Computed values

W on Ga's site with added H near the interface of amorphous SiO2 on β-Ga2O3(-201), distance into β-Ga₂O₃ from interface 1: 2.6 Å; HSE (remark: one site in one model; includes a wider rearrangement of the stack; not checked against measurements); binding energy (positive if bound) relative to interstitial H 5.2 Å into the β-Ga2O3 (Fermi level at the CBM of β-Ga2O3): 0.42 eV